DFT results

Crystal & Symmetry & Case & Theory & Remark & Computed smallest direct gap [eV] \\
\hline
Ba$_3$In$_2$O$_4$S$_2$ & I4/mmm & - & HSE06 & - & 1.403 \\
KBH4 & P42/nmc & (100) surface, 9.3 Å film & r2SCAN & - & 6.170 \\
Lu$_2$S$_2$Te & Immm & - & r2SCAN & - & 2.431 \\
K$_2$LiGaAs$_2$ (potassium lithium gallium arsenide) & Cmce & (110) face, film thickness 9.6 Å & HSE06 & - & 1.617 \\
delta-phase Y$_4$Zr$_3$O$_{12}$ & - & - & HSE06 & - & 5.690 \\
RbAuCdS$_2$ (rubidium gold cadmium sulfide) & Pcca & (001) face, film thickness 13.9 Å & vdW-DF3-opt1 & - & 0.427 \\
GaAlTe$_3$ (gallium aluminum telluride) & Cc & (010) face, film thickness 18.9 Å & r2SCAN & - & 1.256 \\
Ga$_2$SeS & Pmn2$_1$ & 2D slab, 1L nanosheet & sX-LDA & - & 2.716 \\
AsSBr & P2$_1$/m & - & TASK & - & 1.926 \\
Pb5S2SeTe2 & Imm2 & (010) surface, 12.4 Å film & HSE06 & - & 1.637 \\
Cd$_4$HgS$_3$Se$_2$ & Imm2 & (010) face, film thickness 10.5 Å & HSEsol & - & 1.893 \\
Sn3S3Se2Te & Cm & - & HSE06+D3 & - & 0.809 \\
InCdBr$_3$ (indium cadmium bromide) & Pnma & (010) face, film thickness 8.1 Å & PBEsol & - & 2.935 \\
BaIn2Te4 & I422 & (100) surface, 12.7 Å film & r²SCAN+D3(BJ)-ATM & - & 1.621 \\
Pb$_2$O$_3$ (lead sesquioxide) & Pnma & (001) face, film thickness 11.7 Å & rev-vdW-DF2 & doubtful: the cells may differ in a second way, such as a distortion that only some of them made, so their differences needn't come from the stated change & 1.207 \\
BaPb$_2$F$_5$I & P4/nmm & (100) face, film thickness 9.0 Å & HSE06 & - & 4.106 \\
HfSi$_2$C$_3$ & Imm2 & - & LDA & - & 0.436 \\
Ag2HgSnS3Te & Cm & (010) surface, 8.2 Å film & HSE06 & - & 2.166 \\
BaAg$_2$SiSe$_2$Te$_2$ & Fmm2 & (110) face, film thickness 7.3 Å & HISS & - & 2.763 \\
Ga$_4$AlP$_5$ (gallium aluminum phosphide) & R3m & - & r2SCAN & - & 2.187 \\
MgPbSnSe$_3$ (magnesium lead tin selenide) & P3m1 & (11$\bar{2}$0) face, film thickness 4.1 Å & HSE06 & - & 2.725 \\
Si$_2$CGe & Fmm2 & (110) face, film thickness 4.9 Å & r2SCAN & - & 0.396 \\
Na$_3$Ba$_3$As$_2$Bi & - & (10$\bar{1}$0) surface slab, film thickness ~7 Å, plane indexed on the ordered lattice, Sr replacing the outermost Ba atoms & r2SCAN & - & 0.393 \\
RuAsSe & P2$_1$/c & - & TASK & - & 1.128 \\
LiSnBr$_3$ (lithium tin bromide) & R3c & - & HSE06 & - & 3.618 \\
CuBiSF$_2$ & Cmcm & (100) face, film thickness 3.8 Å & PBEsol & - & 2.248 \\
Cs2TeCl4Br2 & I4/mmm & (100) surface, 3.8 Å film & HSE06 & - & 3.552 \\
CuH (copper hydride) & P6$_3$mc & (11$\bar{2}$0) face, film thickness 7.1 Å & PBEsol & - & 0.801 \\
WMoS3Se & Pmc21 & sheet, 1 layer & optB88-vdW & - & 1.804 \\
Ca$_2$Ni$_3$O$_8$ (calcium nickel oxide) & C2/m & (110) face, film thickness 5.0 Å & BEEF-vdW & - & 0.190 \\
UB$_2$O$_6$ (uranyl metaborate) & C2 & 2D slab, 3 layers thick & r²SCAN+D4 & - & 2.715 \\
BaTeS3 & Pnma & - & PBEsol & - & 2.000 \\